We ran non-spin-polarized r2SCAN+rVV10//rev-vdW-DF2 on the reaction SiFN(CH3)2* → N(CH3)2* + SiF* on C54-TiSi2(131) (remark: the same calculation in rev-vdW-DF2 missed its lab check; these minima needn't be the lowest) and found that its E$_a$,fwd (from the adjacent pre-TS minimum) is 0.407 eV and its reverse activation barrier from the local minimum immediately after the transition state is 0.037 eV. We ran non-spin-polarized r2SCAN+rVV10//rev-vdW-DF2 on the reaction SiH$_2$F* → SiH$_2$* + F* on NiSi(010) (remark: the same calculation in rev-vdW-DF2 missed its lab check; these minima needn't be the lowest) and found that its E$_a$,fwd (from the adjacent pre-TS minimum) is 0.071 eV and its reverse activation barrier from the local minimum immediately after the transition state is 0.804 eV.